Calculated properties

Crystal & Theory & Favoured charge state q for EF in the middle of the gap [e] & Upper limit of the stable charge-state range [e] & q_min (stable charge states) [e] \\
\hline
B interstitial inside the layer of free-standing monolayer 2H-WSe2 & HSE06 & 0.00 & 1 & -1 \\